Simulation summary

Crystal  Space group  Method  Remark  Result
Bi<sub>2</sub>FeTiO<sub>6</sub>  P1  r2SCAN+U  -  average Bader volume of Bi 18.0 Å3; average Bader volume of Fe 9.7 Å3; average Bader volume of Ti 7.0 Å3; average Bader volume of O 12.8 Å3
Mg<sub>2</sub>InTaO<sub>6</sub>  R3  r2SCAN shifted to the HSE06 gap  -  static refractive index n(0) 1.94; electronic dielectric constant 3.75; 589 nm refractive index 1.97; long-wavelength birefringence 0.038; refractive-index anisotropy at 589 nm 0.040; Abbe no. 39
K<sub>2</sub>PaI<sub>2</sub>Br<sub>4</sub>  C2/m  r2SCAN+rVV10 shifted to the HSE06 gap  -  refractive index n along [010] at λ = 589 nm 1.79; refractive index at 589 nm at 9° to the c axis 1.79; RI at 589 nm (almost normal to the bc plane) 1.84
Ca3AlP3  P21/c  HSE06  -  calculated direct band gap 2.22 eV; calculated band gap including spin-orbit coupling 2.21 eV
Rb<sub>3</sub>Bi<sub>2</sub>NpTe<sub>6</sub>  C2/m  r2SCAN+rVV10  -  ΔE to next VB (same spin) 0.08 eV
ScNi<sub>5</sub>P  P4/mmm  r2SCAN  -  Fermi-level density of states 0.29 per eV per atom
ErMgInS<sub>4</sub>  Imma  r2SCAN shifted to the HSE06 gap  4f levels left out  calculated absorption onset relative to the band gap 0.11 eV; direct absorption edge (α = 10 μm⁻¹) 3.73 eV; absorption coefficient at 589 nm from direct transitions 1.7 per μm; maximum theoretical PV efficiency for a 0.5-micrometer-thick absorber (direct absorption only) 22.0 %
Cu3Mn2O8  P-1  r2SCAN+U  -  elastic modulus c<sub>11</sub> 169 GPa; elastic modulus c<sub>12</sub> 66.2 GPa; elastic modulus c<sub>13</sub> 77.0 GPa; elastic modulus c<sub>22</sub> 101 GPa; elastic modulus c<sub>23</sub> 56.0 GPa; elastic modulus c<sub>33</sub> 149 GPa